First-principles data

zinc-blende GaAs [F-43m], N on As's site next to O on As's site, charge 0, spin 1/2, about Cs symmetry, nucleus: As with 4 Ga at 2.45 to 2.46 Å, 6.28 Å from the atom with the most spin, mean of 2 alike by HSE06 (remark: this charge is never the stable one; rough, as it's sensitive to the k-mesh) => ⁷⁵As nuclear quadrupole coupling constant -5.73 MHz, η_Q 0.45